Computed values

| Formula | Symmetry | Theory | Result |
|---|---|---|---|
| InIrNiZr | F-43m, no. 216 | r²SCAN | electrons per atom (filled shells, Zr 4d) 3.1; band centre from the Fermi level (filled shells, Zr 4d) -3.03 eV; electrons per atom (filled shells, Ni 3d) 8.8; band centre from the Fermi level (filled shells, Ni 3d) -2.33 eV; electrons per atom (filled shells, Ir 5d) 8.0; band centre from the Fermi level (filled shells, Ir 5d) -3.08 eV |
| Ga2RhSc8 | C2/m, no. 12 | r²SCAN | electrons per atom (filled shells, Ga 4p) 2.9; band centre from the Fermi level (filled shells, Ga 4p) -2.06 eV |
| Ni2ErSi2 | I4/mmm, no. 139 | r²SCAN | electrons per atom (filled shells, Er 5d) 2.3; band centre from the Fermi level (filled shells, Er 5d) -3.05 eV; electrons per atom (filled shells, Ni 3d) 8.9; band centre from the Fermi level (filled shells, Ni 3d) -2.40 eV; electrons per atom (filled shells, Si 3p) 3.1; band centre from the Fermi level (filled shells, Si 3p) -3.77 eV |
| Sc3AsS2 | P-3m1 | r²SCAN | electrons per atom (filled shells, S 3p) 4.8; band centre from the Fermi level (filled shells, S 3p) -5.56 eV |